Calculated properties

Compound & Symmetry & Case & Functional & Remark & Result \\
\hline
reaction HCl* → Cl* + H* on Si-terminated PtSi(011) (axes b < a < c) precovered with 10.1 Si per nm² & - & slab area 1.58 × 10⁻¹⁴ cm² per cell & optB88-vdW//rev-vdW-DF2 & not checked against measurements & surface reaction energy ΔE, each adsorbate in its own cell -1.62 eV \\
Hf$_{0.5}$Zr$_{0.5}$O$_2$ in the tetragonal P42/nmc structure with Li replacing 6.25% of the cations, charge-balanced by vacancies on 4.69% of the O sites & - & σ = 0, single SQS configuration, Hf$_{15}$Zr$_{15}$Li$_2$O$_{61}$ & LDA & not checked against measurements; the tetragonal cell is distorted, and is tetragonal only on average; nearer to cubic than to tetragonal & shortest axis of the pseudocubic unit cell 5.040 Å; intermediate-length cell edge in the pseudocubic setting 5.047 Å; length of the longest pseudocubic cell edge 5.071 Å \\
reaction AlH2(iPr-amd)* → AlH2* + iPr-amd* on Al-terminated Ni2Al3(10-11) & - & iPr-amd: N,N'-diisopropylacetamidinate & optB88-vdW//rev-vdW-DF2 & this method puts whole depositions too far uphill & surface reaction energy ΔE, each adsorbate in its own cell -0.33 eV \\
reactant complex of the gas-phase reaction Ta(N(CH3)2)5 + SiH3OH → Ta(N(CH3)2)4(OSiH3) + HN(CH3)2 & - & singlet; second reactant: a molecular model of a lone silanol, in its smallest model; surface modeled: silica & r2SCAN-D4//ωB97X-D3(BJ) & not checked against measurements & ΔH(298 K) relative to separated reactants -24.4 kJ/mol \\
gas-phase oxidative addition Rh(EtCp)(CO) + H2O → RhH(EtCp)(OH)(CO) & - & - & PW6B95-D3(BJ)//ωB97X-D3(BJ) & the same calculation in ωB97M-V missed its lab check on activation energies & ΔH‡ (298 K, singlet path, vs. separated reactants) 19.5 kJ/mol \\
monoclinic hafnium oxide & - & niobium-oxygen pair (Nb$_{\mathrm{Hf}}$–O$_{\mathrm{i}}$), charge 0, spin 1/2, about C1 symmetry, nucleus: O with 2 O at 2.03 to 2.28 Å and 3 Hf at 2.11 to 2.35 Å, part of the defect and with the most spin & r2SCAN on HSE06 geometries & this charge is never the stable one & quadrupolar coupling constant χ of oxygen-17 -8.02 MHz; Voronoi atomic spin population ρ 0.567 electrons \\
bare Rh(111) & - & loss peak (mostly the symmetric C-H stretch of CH3 bonded to O) in the infrared difference spectrum (after less before, reacting groups only, field normal to the surface, 20 cm-1 line width) of the step OMe* + H* → MeOH (earlier: MeOH dissociates at a bond to H), 1.0 nm² cell & r2SCAN+rVV10 & such values missed their lab check in r2SCAN+rVV10; the product may have lower forms & harmonic frequency ω 2997 cm^-1 \\
β-Si$_3$N$_4$(0001) at a coverage of 6.0 F nm⁻² plus 6.0 NH nm⁻² & - & reaction Si* + F* + NH3(g) → Si(NH2)* + HF(g) at a top Si atom (originally bonded to 3 N and 1 F), periodic surface cell, 1.50 nm² in area & rev-vdW-DF2//r2SCAN+rVV10 & not checked against measurements & energy change on ligand uptake 0.86 eV \\
AlTi$_2$C & P6$_3$/mmc & diffusion of interstitial vanadium & r2SCAN & - & local magnetic moment on V in the most stable configuration 2.06 Bohr magnetons; ground-state relaxation volume 11.7 Å^3; nearest vanadium-aluminum separation in the lowest-energy state 2.39 Å; nearest vanadium-titanium separation in the lowest-energy state 2.61 Å \\
the aqueous equilibrium [Ru(C2H3N3)2(H2O)4]³⁺ ⇌ [Ru(C2H3N3)2(OH)(H2O)3]²⁺ + H⁺ & - & ligand, in any protonation state: 1,2,4-triazole & r2SCAN-D4/SMD//B3LYP-D4 with 12 explicit outer waters & the same calculation in ωB97M-V/SMD missed its lab check; the method's mean absolute error on like measurements is 2.6 log units & pK_a at 25 °C -2.9 \\
dissociation of Ni(CH$_3$NC(CH$_3$)NCH$_2$)* into Ni* and CH$_3$NC(CH$_3$)NCH$_2$* on Al-terminated NiAl(100) & - & - & rev-vdW-DF2 & the saddle has no imaginary mode on a rigid slab; an earlier saddle may be higher & stretched Ni-C bond length in the TS geometry (bond breaking) 2.70 Å; net adsorbate charge at the transition state from Bader analysis -3.93 e; zero-point energy correction to the forward activation energy -0.09 eV \\
magnesium and tungsten co-doped tetragonal-phase Hf$_{0.5}$Zr$_{0.5}$O$_2$ (P42/nmc), at 6.25% and 6.25% of cation sites, respectively & - & σ = 0, single SQS configuration, Hf$_{14}$Zr$_{14}$Mg$_2$W$_2$O$_{64}$ & r2SCAN+rVV10 & not checked against measurements; the tetragonal cell is distorted, and is tetragonal only on average & shortest axis of the pseudocubic unit cell 5.055 Å; intermediate-length cell edge in the pseudocubic setting 5.064 Å; length of the longest pseudocubic cell edge 5.240 Å \\
($\bar{1}$11)-oriented monoclinic ZrO$_2$ with a hydroxylated surface holding 2.3 terminal OH, 2.3 bridged OH and 2.3 H$_2$O per square nanometre & - & surface O atom (bonded to 3 Zr, and to Hf of the adsorbate; 1.7 Å below the adsorbate-free surface's top heavy atom) beside the adsorbed product of the step O-H* + Hf(NEtMe)4 → O-Hf(NEtMe)3* + HNEtMe, adsorbed at an areal density of 0.75/nm² & r2SCAN ΔSCF on r2SCAN+rVV10 geometries & its lab check passed, but had no case like this; the product may have lower forms & BE(O 1s) relative to E$_{vac}$ of the surface prior to adsorption (single-line experimental calibration) 534.50 eV; E$_B$(O 1s) − E$_B$(substrate O 1s) -0.01 eV; initial-state term of ΔE$_B$(O 1s) relative to the substrate line -0.10 eV; O 1s final-state shift vs. the substrate line 0.09 eV \\
Cl_O in an amorphous-Ta$_2$O$_5$ stack between TiN(001) electrodes carrying 5.2×10¹⁴ additional O per cm² & - & d = 2.2 Å from the electrode's outermost plane, interface 1, 1 Ta + 1 Ti coordination, 8.6×10¹³ cm^-2 & r2SCAN & one site in one model; only its sign was checked against measurements & electron barrier shift (positive for an increase in effective work function) -0.06 eV \\
hydrogen-terminated silicon (100)-(2×1) with one hydrogen atom at each end of every dimer & - & band of the symmetric N-C stretch of CH2 bonded to C and N (mixed with the antisymmetric Hf-N stretch of N bonded to two C and Hf; skeletal bend at N bonded to two C and Hf; the lower in wavenumber of 2 such; one mode per cell) at the reacting site after the step Si-H* + Hf(NEt2)4 → Si-Hf(NEt2)3* + HNEt2, computational cell 1.2 nm² in area & r2SCAN+rVV10 & the product may have lower forms & harmonic frequency ω 568 cm^-1; harmonic vibrational frequency upon H-to-D isotopic substitution 500 cm^-1 \\
monoclinic (P21/c) HfO2 with La on 6.25% of the cation sites and compensating vacancies on 1.56% of the O sites & - & clamped to the polar phase's (001) plane at 0% biaxial strain, in its own lowest orientation, one quasi-random Hf30La2O63 cell & PBEsol & not checked against measurements & shortest axis of the pseudocubic unit cell 5.044 Å; intermediate-length cell edge in the pseudocubic setting 5.259 Å; length of the longest pseudocubic cell edge 5.279 Å \\